Computed values

Ca2MgS3 (P-3m1) | r2SCAN | me* (DOS) 1.1 m0 | conduction band effective density of states Nc at 300 K 3.1e+19 cm^-3 | energy difference between the first and second conduction bands 1.61 eV | hole eff. mass 0.82 m0 | density of states effective mass of holes 0.84 m0 | effective DOS Nv (T = 300 K) 1.9e+19 cm^-3
SrCaVF6 (P-31c) | r2SCAN+U | unsigned quadrupole coupling constant (QCC) of Ca 2.19 MHz | highest ν_NQR(Ca) 0.470 MHz | Vzz at the V nucleus 0.32 ×10²¹ V/m² | η of the EFG at V 0.00 | unsigned quadrupole coupling constant (QCC) of V 0.400 MHz | highest ν_NQR(V) 0.086 MHz
SrPd4Si2 (P42/mnm) | r2SCAN | R at λ = 450 nm 51 % | R at λ = 550 nm 57 % | R at λ = 633 nm 64 % | R at λ = 650 nm 64 %
SrCu4Sb2 (R-3m) | r2SCAN | average Bader volume of Sr 20.0 Å3 | average Bader volume of Cu 13.9 Å3 | average Bader volume of Sb 30.1 Å3
SrTi2Sb2O (P4/mmm) | r2SCAN | unsigned quadrupole coupling constant (QCC) of Ti 40.9 MHz | highest ν_NQR(Ti) 8.76 MHz | Vzz at the Sb nucleus -3.60 ×10²¹ V/m² | η of the EFG at Sb 0.00 | unsigned quadrupole coupling constant (QCC) of Sb 47.3 MHz | highest ν_NQR(Sb) 14.2 MHz
PbGeF6 (R-3) | r2SCAN shifted to the HSE06 gap+SOC | long-wavelength index of refraction 1.58 | optical dielectric constant 2.50 | real part of the complex refractive index at 589 nm 1.60 | long-wavelength Δn 0.000 | birefringence at a wavelength of 589 nm 0.001 | Vd 46
Cs2US4 (I4/mmm) | r2SCAN+rVV10 | me* (DOS) 5.9 m0 | conduction band effective density of states Nc at 300 K 3.6e+20 cm^-3 | energy difference between the first and second conduction bands 0.00 eV | hole eff. mass 1.5 m0 | density of states effective mass of holes 2.7 m0 | effective DOS Nv (T = 300 K) 1.1e+20 cm^-3
Ba2Co5P4 (C2/m) | r2SCAN | closest Co–P contact distance 2.16 Å | closest Ba–P contact distance 3.23 Å
HfZrS4 (C2/m) | r2SCAN+rVV10 | elastic constant C44 56.4 GPa | elastic constant C55 8.8 GPa | elastic constant C66 5.5 GPa | elastic constant C15 1.9 GPa | elastic constant C25 -2.0 GPa | elastic constant C35 -21.6 GPa
Cu2Cr3SnS8 (R-3m) | r2SCAN | Cu 3d partial density of states at the Fermi level per eV per Cu atom 0.70 | Cr 3d partial density of states at the Fermi level per eV per Cr atom 0.22 | Sn 5s partial density of states at the Fermi level per eV per Sn atom 0.008 | Sn 5p partial density of states at the Fermi level per eV per Sn atom 0.023 | S 3p partial density of states at the Fermi level per eV per S atom 0.39
BaPtCuGa (R3m) | r2SCAN | average Bader volume of Ba 29.3 Å3 | average Bader volume of Pt 27.2 Å3 | average Bader volume of Cu 18.1 Å3 | average Bader volume of Ga 18.7 Å3
TiTa3Ge2C2 (P3m1) | r2SCAN | per-atom electron population of the occupied Ti(3d) states 2.9 | titanium 3d band centre (filled states only, Fermi level at zero) -2.72 eV | per-atom electron population of the occupied Ta(5d) states 4.0 | tantalum 5d band centre (filled states only, Fermi level at zero) -3.75 eV | per-atom electron population of the occupied Ge(4s) states 1.4 | germanium 4s band centre (filled states only, Fermi level at zero) -9.16 eV